Simulation summary

cubic Nb3Ir (Pm-3n) by rev-vdW-DF2 -> density of states within about 0.4 eV of the Fermi energy 0.770 states/eV per atom
tetragonal YAu2Al4Si (P4/nmm) by r2SCAN -> density of states within about 0.4 eV of the Fermi energy 0.202 states/eV per atom
trigonal Y2ScGa6 (P-31m), neutral missing Sc atom, 54-atom supercell by r2SCAN -> density of states within about 0.4 eV of the Fermi energy 0.403 states/eV per atom
trigonal V4Cr2Mn3 (P-3m1), neutral vanadium antisite on the Cr site, 36-atom supercell by r2SCAN -> density of states within about 0.4 eV of the Fermi energy 0.615 states/eV per atom
rhombohedral CoTeS2 (R-3m), neutral Co antisite on the S site, 28-atom supercell by MS-PBEl -> density of states within about 0.4 eV of the Fermi energy 0.348 states/eV per atom
trigonal CuMo15N16 (P3m1) by HSE06 -> density of states within about 0.4 eV of the Fermi energy 0.300 states/eV per atom
Ti9InAl2 (P4/mmm), neutral Al vacancy, 24-atom cell by PBEsol -> density of states within about 0.4 eV of the Fermi energy 1.313 states/eV per atom
trigonal W2TiSiC4 (P3m1) by r2SCAN (remark: doubtful: the average over energy may be far from the value at the Fermi level itself, and can even change the other way) -> density of states within about 0.4 eV of the Fermi energy 0.399 states/eV per atom
SrPtGa6 (P4/mmm), neutral Pt-on-Ga antisite (5-fold site), 32-atom cell by HSE06 -> density of states within about 0.4 eV of the Fermi energy 0.283 states/eV per atom
ZrCuAl2 (C2/m), neutral Zr vacancy (20-fold site), 36-atom cell by HISS -> density of states within about 0.4 eV of the Fermi energy 0.236 states/eV per atom
trigonal Zr4TiNbN6 (P3m1) by HISS -> density of states within about 0.4 eV of the Fermi energy 0.307 states/eV per atom
tetragonal Zr6Ru2LiZn3 (I4mm) by LDA (VWN) -> density of states within about 0.4 eV of the Fermi energy 0.654 states/eV per atom
cubic MgCo (Fd-3m), neutral Co antisite on the Mg site, 24-atom supercell by LDA (remark: doubtful: the cells may differ in a second way, such as a distortion that only some of them made, so their differences needn't come from the stated change) -> density of states within about 0.4 eV of the Fermi energy 1.119 states/eV per atom, spin polarization ratio near the Fermi energy -44.05 %
Sr2Pd (I4/mmm), Au substituting for Pd, 1 in 9 by PBEsol -> density of states within about 0.4 eV of the Fermi energy 0.662 states/eV per atom
orthorhombic ordered LaAs0.8Sb0.2 (Immm) by r2SCAN+SOC -> density of states within about 0.4 eV of the Fermi energy 0.111 states/eV per atom
tetragonal CaY3Ag4 (P4/mmm), neutral missing Ca atom, 32-atom supercell by HSE06 -> density of states within about 0.4 eV of the Fermi energy 0.636 states/eV per atom